C₄H₁₀CdN₆OS₂ (P2/c); r2SCAN+rVV10; electric field gradient (EFG) V_zz at cadmium nuclei: -17.9 ×10²¹ V/m²; EFG asymmetry (Cd): 0.28; electric field gradient (EFG) V_zz at oxygen nuclei: -12.9 ×10²¹ V/m²; EFG asymmetry (O): 0.88; magnitude of C_Q(O): 7.96 MHz; highest zero-field quadrupole resonance frequency of the O nuclei: 2.15 MHz
CaRh3Sn6 (Cmcm); r²SCAN; electric field gradient (EFG) V_zz at calcium nuclei: -1.12 ×10²¹ V/m²; EFG asymmetry (Ca): 0.33; magnitude of C_Q(Ca): 1.10 MHz; highest zero-field quadrupole resonance frequency of the Ca nuclei: 0.233 MHz
SrMoO3 (C2/m); r2SCAN+U; electric field gradient (EFG) V_zz at strontium nuclei: -3.97 ×10²¹ V/m²; EFG asymmetry (Sr): 0.66; magnitude of C_Q(Sr): 29.3 MHz; highest zero-field quadrupole resonance frequency of the Sr nuclei: 4.70 MHz; electric field gradient (EFG) V_zz at molybdenum nuclei: -10.8 ×10²¹ V/m²; EFG asymmetry (Mo): 0.48
Pb₂YAlS₅ (Cmc2₁); r²SCAN; electric field gradient (EFG) V_zz at yttrium nuclei: 2.37 ×10²¹ V/m²; EFG asymmetry (Y): 0.04; electric field gradient (EFG) V_zz at aluminum nuclei: -1.63 ×10²¹ V/m²; EFG asymmetry (Al): 0.38; magnitude of C_Q(Al): 5.77 MHz; highest zero-field quadrupole resonance frequency of the Al nuclei: 1.68 MHz
L12 Zr₃Al; r²SCAN; electric field gradient (EFG) V_zz at zirconium nuclei: 0.51 ×10²¹ V/m²; EFG asymmetry (Zr): 0.00; magnitude of C_Q(Zr): 2.15 MHz; highest zero-field quadrupole resonance frequency of the Zr nuclei: 0.645 MHz; electric field gradient (EFG) V_zz at aluminum nuclei: 0.00 ×10²¹ V/m²
MgZn₂TeO₆ (C2/c); r²SCAN; electric field gradient (EFG) V_zz at magnesium nuclei: 1.29 ×10²¹ V/m²; EFG asymmetry (Mg): 0.31; magnitude of C_Q(Mg): 6.21 MHz; highest zero-field quadrupole resonance frequency of the Mg nuclei: 1.83 MHz; electric field gradient (EFG) V_zz at zinc nuclei: -2.81 ×10²¹ V/m²; EFG asymmetry (Zn): 0.88
Mn4Ga2CN (P-3m1); r²SCAN; electric field gradient (EFG) V_zz at gallium nuclei: -9.37 ×10²¹ V/m²; EFG asymmetry (Ga): 0.00; magnitude of C_Q(Ga): 38.7 MHz; highest zero-field quadrupole resonance frequency of the Ga nuclei: 19.4 MHz; electric field gradient (EFG) V_zz at carbon nuclei: 0.47 ×10²¹ V/m²; EFG asymmetry (C): 0.00
NbPtTe₅ (Cmcm); r2SCAN+rVV10; electric field gradient (EFG) V_zz at niobium nuclei: -4.76 ×10²¹ V/m²; EFG asymmetry (Nb): 0.23; magnitude of C_Q(Nb): 36.8 MHz; highest zero-field quadrupole resonance frequency of the Nb nuclei: 6.11 MHz